PET-OMat-S (machine-learned potential) gives LiY3Pd2Hg2 (space group R-3m) an E_form of -0.32 eV atom⁻¹. revPBE gives Zr2SnPtS8 (space group C2/m) (C2/m order with 33% unlike pairs) (remark: doubtful: it includes the strain energy of another functional's geometry) an E_form of -0.89 eV atom⁻¹. GGA-PBE gives Hf6Zr3Mo4Ni (space group P63/mmc) an E_form of -0.17 eV atom⁻¹. GGA-PBEsol predicts that LaAgGa3 (space group I-4m2) (remark: doubtful: it includes the strain energy of another functional's geometry) has an E_form of -0.55 eV atom⁻¹. GGA-PBE predicts that Ge11Sn (space group P3m1) has an E_form of 0.04 eV atom⁻¹. PET-OMAD-S (machine-learned potential) gives Ag3In3BiSb (space group Pmm2) an E_form of 0.07 eV atom⁻¹. r2SCAN meta-GGA predicts that YLiOS (space group P3m1) has an E_form of -2.56 eV atom⁻¹. DFT-LDA gives InGa2Al5N8 (space group P-42m) (remark: doubtful: it includes the strain energy of another functional's geometry) an E_form of -1.29 eV atom⁻¹. optB86b-vdW predicts that Ti2CoCu (space group P4/mmm) (remark: doubtful: it includes the strain energy of another functional's geometry) has an E_form of -0.23 eV atom⁻¹. GGA-PBEsol predicts that Pt5CoAl6 (space group Cmmm) (remark: doubtful: it includes the strain energy of another functional's geometry) has an E_form of -0.87 eV atom⁻¹. r2SCAN meta-GGA gives RhCuAl4 (space group P4/mmm) an E_form of -0.39 eV atom⁻¹. PBE+D3(BJ) predicts that ordered InP0.625Sb0.375 (space group Pm) (remark: doubtful: it includes the strain energy of another functional's geometry) has an E_form of -0.08 eV atom⁻¹. GGA-PBE predicts that HfZrPtSe6 (space group P3m1) (remark: doubtful: it includes the strain energy of another functional's geometry) has an E_form of -1.03 eV atom⁻¹. rSCAN gives CGeSi14 (space group P-42m) (remark: doubtful: it includes the strain energy of another functional's geometry) an E_form of 0.09 eV atom⁻¹. PET-OMat-S (machine-learned potential) predicts that HfZr3N4 (space group Cmmm) has an E_form of -1.82 eV atom⁻¹. r2SCAN meta-GGA predicts that V2WN3 (space group P-62c) has an E_form of -1.08 eV atom⁻¹.